compound & symmetry & case & theory & remark & result \\
\hline
gas-phase dissociative electron attachment e⁻ + ScH(tBu)2 → ScH(tBu) + tBu⁻ & - & - & ωB97M-V//ωB97X-D3(BJ) & not checked against measurements & 0 K thermochemical limit for the reaction 2.74 eV \\
monoclinic HfO2 & P21/c & Cd on Hf's site, charge -1, spin 1/2, about C1 symmetry, nucleus: Cd with 7 O at 2.15 to 2.46 Å, part of the defect, 2.46 Å from the atom with the most spin & PBEsol on HSE06 geometries & this charge is never the stable one & spin density integrated over the atom's Voronoi cell 0.035 electrons \\
zircon-type hafnium(IV) silicate & - & nitrogen–titanium complex ($\mathrm{N_{O}}$–$\mathrm{Ti_{Hf}}$), lowest formation energy configuration for each q & HSE06 hybrid DFT & the supercell may bias an open shell's anisotropy; not checked against measurements & lowest principal elastic dipole moment at charge 0 (positive sign: defect expands the lattice) -8.8 eV; middle principal value of the elastic dipole tensor P$_{ij}$ at q = 0 (positive = expands the crystal) -6.4 eV; largest principal value of the elastic dipole tensor in charge state 0 (positive for lattice expansion) -3.4 eV \\
rutile titanium(IV) oxide & - & platinum incorporated on the titanium sublattice ($\mathrm{Pt_{Ti}}$), total spin moment of 1 μB in the -1 charge state and 0 μB in the -2 charge state & HSE06 hybrid DFT & the spin is unsure; depends on the cell's size; such energies were too low in their lab check & E$_{opt}$ (vertical), electron photoionization to the conduction band from charge -2 0.75 eV \\
hydroxylated hexagonal La2O3(0001), with 10.0 OH per nm² & - & surface O atom (bonded to 2 H and 2 La; donating 2 H bonds to O; 0.3 Å above the adsorbate-free surface's top heavy atom) beside reacted acetic acid (split into C2H3O2 (on La) and H (on O)), coverage 0.83 per nm² & PBEsol ΔSCF on r2SCAN+rVV10 geometries & its lab check passed, but had no case like this; one of several forms of this termination; the surface is metastable, as it has a lower form; the substrate's O line converged slowly; other products may be lower; a little less sure, as it converged slowly & O 1s CLS relative to the substrate component 3.67 eV \\
adsorbate-free ($\bar{1}$11) face of monoclinic-phase ZrO$_2$ & - & band of the symmetric Si-C stretch of CH3 bonded to Si (one mode per cell) at the reacting site after the step SiMe3(NMe2) → SiMe3* + NMe2*, simulation cell of 1.3 nm² & DFT (PBEsol) & not checked against measurements; the product may have lower forms & integrated IR absorption intensity per cell, polarised along the surface normal 0.4 km/mol \\
a-In-Ga-O (cation ratio In:Ga = 2:1) & - & O atom (bonded to 4 In; 3.81 Å from the defect) at an O vacancy (charge +2; the missing O was bonded to 2 In and 1 Ga; nearest metals Ga at 2.6 Å, In at 2.6 Å, In at 2.8 Å, In at 3.2 Å and In at 3.4 Å) & r2SCAN meta-GGA & such values missed their lab check; a learned potential made the glass; includes a lasting rearrangement of the glass & ¹⁷O QCC (C_Q) -3.02 MHz; asymmetry parameter of the nuclear quadrupole interaction 0.59 \\
4H-SiC & P63mc & B on Si's site next to Mg on Si's site, 4H polytype, charge 0, spin 3/2, on the quasi-cubic site of Si and the quasi-cubic site of Si, about C1 symmetry, nucleus: Mg with 4 C at 2.12 to 2.16 Å, part of the defect, 2.12 Å from the atom with the most spin & HSE06 hybrid DFT & the ground state is unsure & spin density integrated over the atom's Voronoi cell 0.158 electrons; local s-channel spin population (PAW-sphere projection) -0.009 electrons; p contribution to the site's PAW-sphere spin magnetisation 0.056 electrons; d-projected spin magnetization within the atom's PAW sphere 0.020 electrons \\
(2×1)-reconstructed Si$_{0.5}$Ge$_{0.5}$(100) surface with each dimer atom terminated by one chlorine atom & - & etch step (*Ge)(*Si)SiCl2 + HCl(g) → (*Ge)SiCl3 + *SiH (HCl breaking the Si-Si back bond; once the site has reacted with 1 HCl), in-plane cell area of 1.22 nm² & transition-state theory on HSE06-D3(BJ)//r2SCAN+rVV10 with a ωB97M-V cluster correction & r2SCAN+rVV10 missed its lab check on barriers; includes the strain of a crowded layer; one random arrangement of the alloy; other bonds change too & base-10 logarithm of the reaction rate in s⁻¹ per unoccupied site, starting from the gaseous reactant at 1 Torr and 25 °C -28.5; base-10 logarithm of the reaction rate in s⁻¹ per unoccupied site, starting from the gaseous reactant at 1 Torr and 250 °C -15.2; base-10 logarithm of the reaction rate in s⁻¹ per unoccupied site, starting from the gaseous reactant at 1 Torr and 600 °C -8.0; log10 of the forward rate constant (s⁻¹) at 25 °C, starting from the adsorbed reactant -22.4; log10 of the forward rate constant (s⁻¹) at 250 °C, starting from the adsorbed reactant -8.2 \\
InSb (F-43m) with N on 6.25% of the Sb sites (9.0×10²⁰ cm⁻³) & - & periodic array of neutral dopants, at the undoped r2SCAN+rVV10 lattice, no spin-orbit coupling & LAK on r2SCAN geometries & not checked against measurements; the doped cell's gap is inverted; the doped cell is a semimetal & host-core-aligned shift of the valence band maximum (VBM) with doping -0.074 eV; spectral weight P$_{Km}$(k) of the valence band edge state 85 %; nitrogen character of the valence band edge 2.1 %; CBM shift upon doping, with host-core alignment -0.825 eV; unfolded spectral weight of the conduction band minimum 66 %; percentage contribution of nitrogen to the conduction band minimum (CBM) 4.4 % \\
diamond cubic Si & Fd-3m & Bi on Si's site next to Se on Si's site, charge 0, spin 1/2, about C3v symmetry, nucleus: Si with 4 Si at 2.34 to 2.36 Å, 5.79 Å from the atom with the most spin, mean of 3 alike & HSE06 hybrid DFT & probably depends on the cell's size & spin density integrated over the atom's Voronoi cell 0.005 electrons; local s-channel spin population (PAW-sphere projection) 0.002 electrons; p contribution to the site's PAW-sphere spin magnetisation 0.001 electrons \\
elemental tantalum & P4$_2$/mnm & substitutional beryllium ($\mathrm{Be_{Ta}}$), most favorable crystallographically distinct site & PBEsol on r2SCAN geometries & not checked against measurements & dissolution energy of Be, referenced to bulk Be 0.37 eV \\
gas-phase oxygen transfer Ir(Me-amd)(CO) + N2O → IrO(Me-amd)(CO) + N2 & - & Me-amd: N,N'-dimethylacetamidinate & PBE0-D3(BJ)//ωB97X-D3(BJ) & the same calculation in ωB97M-V missed its lab check on activation energies; strong spin-orbit coupling is left out; a far lower saddle may exist & enthalpy of activation at 298 K (singlet pathway, from separated reactants) -0.2 kJ mol⁻¹ \\
amorphous In-Zn oxide (In:Zn = 1:2) & - & Zn atom (bonded to 4 O; to 5 O without the defect; 3.53 Å from the defect) at interstitial H (charge -1; as a hydroxyl; nearest metals Zn at 2.7 Å, In at 2.7 Å, Zn at 2.8 Å, Zn at 3.1 Å and Zn at 3.1 Å) & HSE06 on r2SCAN geometries & such values missed their lab check; a learned potential made the glass; it may ionize in a larger cell; metals trap two of the electrons, and in HSE06 such forms are almost never as stable as charge +1; includes a lasting rearrangement of the glass & ⁶⁷Zn quadrupolar coupling constant C_Q -9.9 MHz \\
fourth transition state in the aqueous cleavage of the Ge-O bond of Ge(OH)F2-OSiH3 (a cluster model of SiGe's oxide) by acid hydrolysis with H3O⁺ & - & 3 further explicit waters, etchant at 1 mol/L, associative path; at this point: Ge-O breaks & B3LYP-D4/C-PCM & - & length of the Ge–O bond to the leaving group 2.873 Å; modulus of the imaginary frequency ω$_i$ 58 1/cm \\
a-Ga-Zn-O (cation ratio Ga:Zn = 1:1) & - & O atom (bonded to 2 Ga and 1 Zn; 2.94 Å from the defect) at an O vacancy (charge +2; the missing O was bonded to 2 Ga and 1 Zn; nearest metals Zn at 2.5 Å, Ga at 2.9 Å, Ga at 2.9 Å, Zn at 2.9 Å and Ga at 3.1 Å) & HSE06 on r2SCAN geometries & such values missed their lab check; a learned potential made the glass; includes a lasting rearrangement of the glass & ¹⁷O QCC (C_Q) 6.47 MHz \\
cubic scandium sesquioxide & - & aluminum incorporated on the scandium sublattice ($\mathrm{Al_{Sc}}$), charge +1, C1 symmetry, atom: the defect's Al, with 5 O as neighbours & RPBE at r2SCAN's lattice & - & Einstein wavenumber ν̃_E in the stiffest direction with the remaining atoms held fixed 393 1/cm \\
Al(C$_2$H$_5$)$_3$F on Al/Ru-terminated RuAl(110) & - & - & r2SCAN+rVV10//rev-vdW-DF2 & the same calculation in rev-vdW-DF2 missed its lab check; a bond is so stretched that an adsorbate may be little more than its pieces; some starts fell apart, so it may be short-lived; the slab's lower magnetic state isn't used & formation energy relative to Al(s), CH$_4$(g), HF(g) and H$_2$(g) 0.86 eV \\
W substituting for Mo at the (114)[1-10] symmetric tilt grain boundary in C11b MoSi2 & - & one solute atom per 0.81 nm² & RPBE & not checked against measurements; the fracture surfaces are metastable & Rice-Wang change in work of separation per solute atom, solute at its most stable site on either fracture surface (negative if embrittling) 0.03 eV \\
divanadium nitride & P$\bar{3}$1m & Cd solute, element-rich limits at μ$_i$ = μ$_i$(pure element) or where a vacancy formation energy reaches zero, other compounds neglected & PBEsol on r2SCAN geometries & the same calculation in r2SCAN missed its lab check & equilibrium activation energy for diffusion by the V vacancy mechanism, relative to its most stable site (V-rich limit) 5.39 eV; activation energy for V-vacancy-mediated diffusion at equilibrium under N-rich conditions, referenced to the most stable site 3.70 eV \\
the aqueous cleavage of the In-N bond of In(OH)F(H2O)-NHIn(OH)2(H2O) (a cluster model of InN) by HCl & - & 3 further explicit waters, etchant at 1 mol/L, its parts already together, a path on which the metal first binds the new group & PBE0-D3(BJ)/SMD//B3LYP-D4 & this method missed its lab check; the change with temperature is unreliable; the metal has fewer neighbors than in many solids, so may react far more easily than its film; the metal may hold too few waters; ωB97M-V's barriers on metals are below measured ones; forms with a further bridge, which can be much lower, were left out & base-10 logarithm of the per-bond Eyring rate in s⁻¹ at 80 °C and a pre-associated etchant concentration of 1 mol L⁻¹ 3.9 \\
dissociation of adsorbed SiH$_3$Cl into adsorbed SiH$_3$ and Cl on the I-covered, Si-terminated NbSi$_2$(10$\bar{1}$2) surface (5.2 I nm⁻²) & - & A = 1.53 nm² & rev-vdW-DF2 & not checked against measurements; the layer rearranges into a higher form than its reference, and a lower one may exist; an adsorbed state may be short-lived & surface reaction energy ΔE, each adsorbate in its own cell -0.73 eV \\
a free-standing (110) film of 10 cation layers cut from zinc blende (F-43m) ZnO & - & indexed on a 4.5 × 4.5 × 4.5 Å cell, 2×2 cell, with 3 H2O taken up on each face per 58 Å² cell & r2SCAN on r2SCAN+rVV10 geometries & the same calculation in r2SCAN+rVV10 missed its lab check & surface energy (mean of both faces, relative to the crystal and free H2O at 0 K) 0.08 J m-2; ΔE$_{ads}$ per H$_2$O vs. the bare slab (exothermic if negative) -1.306 eV \\
clean 2×1 Si(001) with all top-layer sites occupied by arsenic & - & neutral Ga atom on Si's site, surface supercell of 2.36 nm² & r2SCAN+rVV10 & - & mean Ga–host bond length with Ga one atomic layer below the topmost layer 2.45 Å; mean bond length of Ga to its host neighbors in the third layer, inter-row site 2.42 Å; ⟨d(Ga–host)⟩, layer 4, between dimer rows 2.41 Å; mean Ga–host bond length in the fourth atomic layer (under a dimer row) 2.36 Å; d$_{avg}$ of the Ga–host bonds with Ga in atomic layer 6 2.39 Å; average length of the Ga–host bonds in the ninth atomic layer 2.38 Å \\
alpha-quartz silicon(IV) oxide & - & boron–sulfur complex ($\mathrm{B_{Si}}$–$\mathrm{S_{O}}$), lowest formation energy configuration for each q & r2SCAN meta-GGA & not checked against measurements & lowest principal value of the force dipole tensor at defect charge q = -1, Fermi level at the top of the valence band (positive when it dilates the crystal) -2.3 eV; second-largest principal value of the elastic dipole tensor P$_{ij}$ at q = -1 with the Fermi level at the valence band edge (positive sign for expansion) -1.2 eV; largest eigenvalue of the defect force-dipole tensor at charge -1, with the Fermi level at the valence band edge (positive when the defect expands the lattice) 8.6 eV \\
α-AlF3(01-12) at its sixfold site & - & reaction Al(NMe2)2* + F* + HNMe2(g) → Al(NMe2)3* + HF(g) at a top Al atom (originally bonded to 6 F), 1.92 nm² cell & RPBE//r2SCAN+rVV10 & not checked against measurements; a state may be metastable & ligand uptake energy (negative = exothermic) 0.70 eV \\
(3NH$_2$ + NH$_3$)/GaN(0001) with one adsorbate on each top-layer Ga & - & C atom (in CHO2, which has no bond to the surface; bonded to H and 2 O) of reacted HCOOH (split into CHO2 (with no bond to the surface) and H (on N)), θ = 0.95 nm⁻² & r2SCAN ΔSCF on r2SCAN+rVV10 geometries & not checked against measurements; the slab has an unscreened polarization field; other products may be lower & initial-state C 1s binding-energy shift referenced to C with one H and 2 O neighbors in gas-phase HCOOH -2.27 eV \\
one Zr atom on free-standing monolayer 1H-MoS2 with a 21.8° tilt boundary of pentagons and heptagons, with Mo-Mo bonds & - & where it lands, in a periodic sheet of 120 atoms & r2SCAN+rVV10 & the cell has a second, opposite boundary & highest occupied level relative to vacuum on the atom side -5.25 eV; lowest unoccupied eigenvalue aligned to the electrostatic vacuum potential on the atom's side -4.97 eV \\
niobium(III) nitride & P$\bar{6}$m2 & vacancy-mediated sodium diffusion, on the Nb sublattice, in a pair with one Nb vacancy & RPBE on r2SCAN geometries & not checked against measurements; a structure wasn't relaxed in its final electronic state; activation energies built on it missed their lab check & activation energy for migration within the (001) plane 2.63 eV; E$_m$ (3D), upper bound 3.57 eV; highest saddle-point energy for solute jumps, relative to the most stable solute–vacancy pair 0.64 eV \\
phosphorus-doped oxide (PSG) with 1 P per 8 Si (Si$_{32}$P$_4$O$_{74}$ cell) & - & reaction Si-O + CH3OH → Si-OCH3 + H-O of one molecule with one Si-O bond, attack at the Si of one SiO4 unit, 1.61 Å bond taken as typical, leaving O shared by 2 Si with a bridging angle of 132° & PBE0-D3(BJ) on r2SCAN+rVV10 geometries & not checked against measurements; the glass is a bond-switching model & energy of the molecular precursor state relative to the gas-phase molecule plus the empty glass -0.53 eV \\
TaN(001)/a-Al$_2$O$_3$/TaN(001) stack with 4.8 extra O atoms per nm² & - & Al atom (bonded to 5 O at 1.93 to 2.13 Å and 1 C at 1.94 Å; bonded to the added C; 4.0 Å into the amorphous Al2O3 from the electrode's outer plane) at C on O's site (2.1 Å into the amorphous Al2O3 from the electrode's outer plane) in a stack & PBEsol ΔSCF on r2SCAN geometries & atoms' shifts narrowly missed their lab check; one small model of the interface; the stack has a lower, rebuilt form; the frozen core made Al's shifts 12% off in test molecules & ΔBE (Al 2p, same atom, with defect minus without) -1.03 eV; initial-state contribution to the Al 2p core-level shift relative to the same atom without the defect -0.71 eV; core-hole screening contribution to the Al 2p shift with respect to the same atom in the absence of the defect -0.32 eV \\
a-InGaZnO (In:Ga:Zn = 2:1:3) & - & Zn atom (bonded to 4 O at 1.96 to 2.02 Å), quenched, defect-free, sample ID 3 & r2SCAN meta-GGA & such values missed their lab check; a learned potential made the glass & ⁶⁷Zn quadrupolar coupling constant C_Q 21.4 MHz; asymmetry parameter of the nuclear quadrupole interaction 0.19 \\